First-principles data

| Crystal | Case | Theory | Remark | Result |
|---|---|---|---|---|
| HNMe2 adsorbed on hydroxylated tetragonal SrTiO3(001), SrO-ended, with 3.3 OH that bridge two Sr and 3.3 lattice OH per nm² | adsorbed as the whole molecule, 0.83 per square nanometre | ωB97M-V//r2SCAN+rVV10 | not checked against measurements; the real surface's reconstruction is left out; the surface is metastable, as it has a lower form | adsorbate binding energy Eb (more negative = stronger binding) -0.90 eV |
| MoF6 on anatase TiO2(101) fluorinated to 5.2 nm⁻² terminal F plus 5.2 nm⁻² bridging F | adsorbed as the whole molecule, 0.86 per square nanometre | rev-vdW-DF2//r2SCAN+rVV10 | not checked against measurements | adsorbate binding energy Eb (more negative = stronger binding) -0.21 eV |
| trimethylgallium (TMG) on pristine IrO2(110) | adsorbed as the whole molecule, 0.83 per square nanometre | r2SCAN+rVV10 | this method missed its lab check; distant slab atoms move, so it may depend on the cell's size; the thin slab distorts; at best metastable, as a reacted form is lower in r2SCAN+rVV10 | adsorbate binding energy Eb (more negative = stronger binding) -2.19 eV |
| I on IrSi(011) (b < a < c), Si-terminated and precovered with 19.1 Ir adatoms/nm² | A = 1.57 nm² | optB88-vdW//rev-vdW-DF2 | the same calculation in rev-vdW-DF2 missed its lab check on clean surfaces; the surface itself rearranges | adsorption energy ΔE_ads (exothermic negative) -3.01 eV; adsorption energy difference from the bare surface (positive if weaker) -0.45 eV |
| Cu(hfac)(cod) adsorbed on Al/Cu-terminated θ-CuAl2(101) | cod: 1,5-cyclooctadiene, hfac: hexafluoroacetylacetonate | r2SCAN+rVV10//rev-vdW-DF2 | the same calculation in rev-vdW-DF2 missed its lab check | adsorption energy ΔE_ads (exothermic negative) -2.84 eV; formation energy (reference states: Cu(s), CH4(g), H2O(g), HF(g), H2(g)) 16.88 eV |
| SiH(NMe2)3 adsorbed on hydroxylated bixbyite In2O3(111), with 3.4 bridging OH per nm² | adsorbed as the whole molecule, 0.56 per square nanometre | r2SCAN+rVV10 in VASP | not checked against measurements; at best metastable, as a reacted form is lower in r2SCAN+rVV10 | adsorbate binding energy Eb (more negative = stronger binding) -1.25 eV |
| trisilylamine adsorbed on GaN(0001), with OH on three in four of the top Ga atoms and H2O on the rest | adsorbed as the whole molecule, 0.95 per square nanometre | RPBE-D3//r2SCAN+rVV10 | not checked against measurements; the slab has an unscreened polarization field; the surface is metastable, as it has a lower form | adsorbate binding energy Eb (more negative = stronger binding) -0.45 eV |
| (CH3)3CNH2 on the (0001) surface of ruthenium precovered with 9.8 oxygen atoms per nm² | A = 1.02 nm² | r2SCAN+rVV10//rev-vdW-DF2 | the same calculation in rev-vdW-DF2 missed its lab check on clean surfaces | adsorption energy ΔE_ads (exothermic negative) -1.95 eV; adsorption energy difference from the bare surface (positive if weaker) -0.30 eV |
| vtms adsorbed on Al/Cu-terminated η2-CuAl(001) (axes b < c < a) | vtms: vinyltrimethylsilane, SiC5H12 | optB88-vdW//rev-vdW-DF2 | the same calculation in rev-vdW-DF2 missed its lab check | adsorption energy ΔE_ads (exothermic negative) -1.82 eV; ΔEf (vs. CH4(g), SiH4(g), H2(g)) 1.26 eV |
| adsorbed SiCl4 on the silicon-terminated (10-12) surface of NbSi2 already bearing 3.3 N(CH3)2 per square nanometer | A = 1.53 nm² | optB88-vdW//rev-vdW-DF2 | the same calculation in rev-vdW-DF2 missed its lab check on clean surfaces; the search may have missed a lower arrangement of the layer | adsorption energy ΔE_ads (exothermic negative) -0.63 eV; adsorption energy difference from the bare surface (positive if weaker) -0.11 eV |
| adsorbed I atom on the Si-terminated TaSi2(10-12) surface precovered with 3.9 N(CH3)2/nm² | A = 1.53 nm² | r2SCAN+rVV10//rev-vdW-DF2 | the same calculation in rev-vdW-DF2 missed its lab check on clean surfaces | adsorption energy ΔE_ads (exothermic negative) -2.50 eV |
| Rh(hfac)(CO)2 adsorbed on Rh(111) precovered with 0.6 hfac per nm² | 1.57 nm² cell, hfac: hexafluoroacetylacetonate | rev-vdW-DF2 | this method missed its lab check on clean surfaces | adsorption energy ΔE_ads (exothermic negative) -3.24 eV; adsorption energy difference from the bare surface (positive if weaker) 0.14 eV |
| hexafluoroacetylacetone (enol) adsorbed on Ge(100)-(2×1), with one OH and one H on each dimer, and every OH on the same side of the row | adsorbed as the whole molecule, 0.78 per square nanometre | rev-vdW-DF2//r2SCAN+rVV10 | not checked against measurements; at best metastable, as a reacted form is lower in r2SCAN+rVV10 | adsorbate binding energy Eb (more negative = stronger binding) -0.61 eV |
| CH3 adsorbed on Si-terminated MnP-type RhSi(011) (axes b < a < c) precovered with 4.4 PF3 per nm² | A = 1.58 nm² | optB88-vdW//rev-vdW-DF2 | the same calculation in rev-vdW-DF2 missed its lab check on clean surfaces | adsorption energy ΔE_ads (exothermic negative) -2.41 eV; adsorption energy difference from the bare surface (positive if weaker) 0.21 eV |
| ZrCl4 on the clean (001) surface of tetragonal β-Mo2N-type W2N | adsorbed as the whole molecule, 0.68 per square nanometre | vdW-DF2 | the same calculation in r2SCAN+rVV10 missed its lab check; the surface is metastable, as it has a lower form | adsorbate binding energy Eb (more negative = stronger binding) -3.35 eV |
| Ru(acac)3 adsorbed on Al-terminated RuAl(100) precovered with 1.9 CH3CH(CH2)CH3 per nm² | 1.61 nm² cell, acac: acetylacetonate | r2SCAN+rVV10//rev-vdW-DF2 | the same calculation in rev-vdW-DF2 missed its lab check on clean surfaces | adsorption energy ΔE_ads (exothermic negative) -3.62 eV; adsorption energy difference from the bare surface (positive if weaker) -0.20 eV |